HSE predicts that Co on the Cu site (7-fold site) in SrHfCu4Al2 (P-6m2, No. 187) (on 1 of 16 sublattice sites) has an electronic density of states near the Fermi level (within about 0.4 eV) of 0.402 states/eV per atom.
r²SCAN+rVV10 predicts that Zn3GaAl12 (P4/mmm, No. 123) has an electronic density of states near the Fermi level (within about 0.4 eV) of 0.363 states/eV per atom.